Computed values

MACE-MPA-0 (machine-learned potential) gives RbZnCdBO3Cl2 (space group #146) a G_VRH of 12.86 GPa, an isotropic Young's modulus in the Voigt–Reuss–Hill (VRH) scheme of 33.78 GPa, a max. Γ phonon freq. (computed cell) of 1189 1/cm, a formation energy referenced to the R32 phases of RbZn2BO3Cl2 and RbCd2BO3Cl2 of -5.186 meV atom⁻¹, a Poisson's ratio (Voigt–Reuss–Hill average) of 0.313 and an isotropic aggregate V_P of 3.962 km/s. MACE-MPA-0 (machine-learned potential) gives Cs6B2SO5 (space group #6) a G_VRH of 3.99 GPa, an isotropic Young's modulus in the Voigt–Reuss–Hill (VRH) scheme of 10.51 GPa, a max. Γ phonon freq. (computed cell) of 1247 1/cm, a formation energy referenced to the P63/m phases of Cs3BO3 and Cs3BS3 of 11.89 meV atom⁻¹, a Poisson's ratio (Voigt–Reuss–Hill average) of 0.316 and an isotropic aggregate V_P of 2.131 km/s. PET-OMat-S+D3(BJ) (machine-learned potential) predicts that As3PSe6 (space group #6) has a G_VRH of 17.49 GPa, an isotropic Young's modulus in the Voigt–Reuss–Hill (VRH) scheme of 44.26 GPa and a Poisson's ratio (Voigt–Reuss–Hill average) of 0.265. Stillinger-Weber (force field) predicts that Zn3S2Te (space group #160) has a G_VRH of 36.79 GPa, an isotropic Young's modulus in the Voigt–Reuss–Hill (VRH) scheme of 98.88 GPa, an elastic stiffness constant C11 of 188.5 GPa, an elastic stiffness constant C12 of 96.57 GPa, an elastic stiffness constant C13 of 68.98 GPa and an elastic stiffness constant C33 of 131.1 GPa. MACE-MPA-0 (machine-learned potential) gives LaYGaSi (space group #38) a G_VRH of 38.78 GPa, an isotropic Young's modulus in the Voigt–Reuss–Hill (VRH) scheme of 96.38 GPa, a Poisson's ratio (Voigt–Reuss–Hill average) of 0.243, an isotropic aggregate V_P of 4.576 km/s, a transverse sound velocity v_t of the polycrystalline aggregate of 2.668 km/s and a Debye temperature Θ_D from the average sound velocity of 302.1 K. MACE-MPA-0 (machine-learned potential) gives Ti2Mn2Ru (space group #166) (remark: doubtful: it relaxed to a cell whose proportions differ from the given one's by over 8%) a G_VRH of 42.21 GPa, an isotropic Young's modulus in the Voigt–Reuss–Hill (VRH) scheme of 116.9 GPa, an elastic stiffness constant C11 of 273.3 GPa, an elastic stiffness constant C12 of 116.0 GPa, an elastic stiffness constant C13 of 115.2 GPa and an elastic stiffness constant C33 of 280.8 GPa. DFT (LDA) predicts that CdTlAsSe (space group #160) has a G_VRH of 17.90 GPa, an isotropic Young's modulus in the Voigt–Reuss–Hill (VRH) scheme of 48.32 GPa, an elastic stiffness constant C11 of 84.13 GPa, an elastic stiffness constant C12 of 43.39 GPa, an elastic stiffness constant C13 of 35.35 GPa and an elastic stiffness constant C33 of 87.06 GPa. PET-OMAD-S (machine-learned potential) predicts that MgHg2ZnTe4 (space group #160) has a G_VRH of 11.13 GPa, an isotropic Young's modulus in the Voigt–Reuss–Hill (VRH) scheme of 30.63 GPa, an elastic stiffness constant C11 of 60.44 GPa, an elastic stiffness constant C12 of 33.91 GPa, an elastic stiffness constant C13 of 28.29 GPa and an elastic stiffness constant C33 of 67.39 GPa.